Sb2STe2 (P3m1, trigonal), -3.6% (0001) biaxial strain, out-of-plane dimension fixed by PBE+D3(BJ) -> average distance from each atom to its closest neighbor 2.874 angstrom, shortest center-to-vertex distance in the Te coordination polyhedron 2.922 angstrom, maximum first-shell Te–neighbour separation r_max 3.116 angstrom
ordered Cd0.2Zn0.8S (I-4m2, tetragonal), +3% (110) biaxial strain, out-of-plane dimension fixed by PBE -> average distance from each atom to its closest neighbor 2.431 angstrom, shortest center-to-vertex distance in the Cd coordination polyhedron 2.591 angstrom, maximum first-shell Cd–neighbour separation r_max 2.591 angstrom
TaRuCo2 (P4/mmm), +4.5% shear strain between [001] and [110] by PBE -> average distance from each atom to its closest neighbor 2.595 angstrom, shortest center-to-vertex distance in the Co coordination polyhedron 2.595 angstrom, maximum first-shell Co–neighbour separation r_max 2.679 angstrom
Fe7Mo (Im-3m, cubic), cell parameters taken from Fe7Co by PBEsol -> average distance from each atom to its closest neighbor 2.419 angstrom, Mo-site bond length averaged over the 8 nearest neighbours 2.419 angstrom
NbW3S8 (P-6m2), -3% biaxial strain in the (0001) plane, other dimensions held by PBE+D3(BJ) -> average distance from each atom to its closest neighbor 2.401 angstrom, shortest center-to-vertex distance in the Nb coordination polyhedron 2.423 angstrom, maximum first-shell Nb–neighbour separation r_max 2.423 angstrom
KNiPS4 (P42/mnm, tetragonal), +3% (001) biaxial strain, out-of-plane dimension fixed by r2SCAN -> average distance from each atom to its closest neighbor 2.266 angstrom, shortest center-to-vertex distance in the P coordination polyhedron 2.046 angstrom, maximum first-shell P–neighbour separation r_max 2.051 angstrom
Mo3ReS5Se3 (Pm), +1.5% biaxial strain in the (001) plane, other dimensions held by PBE+D3(BJ) -> average distance from each atom to its closest neighbor 2.437 angstrom, shortest center-to-vertex distance in the Se coordination polyhedron 2.521 angstrom, maximum first-shell Se–neighbour separation r_max 2.549 angstrom
In2GaP3 (I-4m2, tetragonal), -3% (110) biaxial strain, out-of-plane dimension fixed by PBEsol -> average distance from each atom to its closest neighbor 2.410 angstrom, shortest center-to-vertex distance in the Ga coordination polyhedron 2.345 angstrom, maximum first-shell Ga–neighbour separation r_max 2.345 angstrom